1. Hf₅Zn₃ (P4/mmm, tetragonal), (110) face, 4.5 Å thick film: PBEsol WF 4.21 eV
2. WMoIrAg, slab cut parallel to the (001) plane, ca. 10 Å thick, in the ordered crystal's own setting: HSE06 WF 4.17 eV
3. SrAgO₂ (C2/m, monoclinic), (110) face, 20.0 Å thick film: r2SCAN WF 5.37 eV
4. ScPdGa (Pnma), (001) surface, 7.5 Å film: HSE06 WF 4.32 eV
5. ordered Zr₀.₅Ti₀.₅SeTe (Pm, monoclinic), two-dimensional (2D) nanosheet, N = 2 layers: LDA WF 5.29 eV
6. Ti₄CuZn (P4/mmm, tetragonal), (110) face, 10.3 Å thick film: LDA WF 4.09 eV
7. Cu8P (I4/mmm), (100) surface, 15.1 Å film: HSE06 WF 4.17 eV
8. ScAuZnAl, slab cut parallel to the (110) plane, with a thickness of about 9 Å: r2SCAN WF 4.23 eV
9. Rh₄CoNi₅ (C2/m, monoclinic), (110) face, 10.5 Å thick film: r2SCAN WF 4.60 eV
10. BaMg₃ (P6₃/mmc, hexagonal), (101̄1) face, 8.2 Å thick film: HSE06 WF 2.88 eV
11. L12 CrPt3 (Pm-3m), (311) surface, 4.7 Å film: vdW-DF-cx WF 5.41 eV
12. VMoNbS₆, two-dimensional (2D) nanosheet: LDA WF 6.12 eV
13. Fe2Co2Al (R-3m), (10-11) surface, 9.9 Å film: r2SCAN WF 3.96 eV
14. MgB (R3̄m, rhombohedral), (112̄0) face, 6.2 Å thick film: r2SCAN WF 4.11 eV
15. La₂Rh₂Bi (P4/mbm, tetragonal), (100) face, 11.5 Å thick film: r2SCAN WF 2.65 eV
16. NbIr (Pmma), (001) surface, 4.8 Å film: HSE06 WF 4.33 eV
17. Sc₅CN₄ (I4/m, tetragonal), (110) face, 10.1 Å thick film: r2SCAN WF 3.71 eV
18. ScGeO, (100) film, about 7 Å thick (on the ordered crystal's own axes), with Lu for the outermost Sc: PBEsol WF 3.67 eV
19. GeSeTe (Pmm2, orthorhombic), two-dimensional (2D) nanosheet, N = 3 layers: r2SCAN+D3(BJ) (remark: doubtful) WF 4.59 eV
20. Ti3Ir2Pd (P4/mmm), (110) surface, 8.1 Å film: HSE06 WF 4.06 eV
21. AuTe₂Cl (Cm, monoclinic), (010) face, 6.0 Å thick film: vdW-DF2 WF 5.57 eV
22. CaLa₂Zn (Immm, orthorhombic), (010) face, 10.8 Å thick film: HSE03 WF 2.77 eV
23. RhAu₃Cu₄ (C2/m, monoclinic), (100) face, 4.0 Å thick film: HSE06 WF 5.01 eV
24. Nb₄W₃, slab cut parallel to the (0001) plane, ≈13-Å-thick layer, film plane {111} in the underlying cubic frame: vdW-DF-cx WF 4.33 eV